| Formula | Space group | Theory | Vibrational free energy at 50 K [meV per atom] | Vibrational free energy at 100 K [meV per atom] | Vibrational free energy at 200 K [meV per atom] | Vibrational free energy at 298 K [meV per atom] | Vibrational free energy at 600 K [meV per atom] | Vibrational free energy at 1000 K [meV per atom] |
|---|---|---|---|---|---|---|---|---|
| Ca2MnWO6 | R3 | r²SCAN+U | 62 | 60 | 51 | 33 | -57 | -234 |